DFT results

When Ta on the Co site at the Σ11 (113)[1-10] symmetric tilt grain boundary in fluorite CoSi2 (Γ = 1/0.94 atoms/nm²) is calculated with r2SCAN meta-GGA (remark: not checked against measurements), the segregation energy from its most stable form, off the lattice sites beside an empty Co site, in bulk CoSi2 (negative if bound) (most stable site) is -1.59 eV.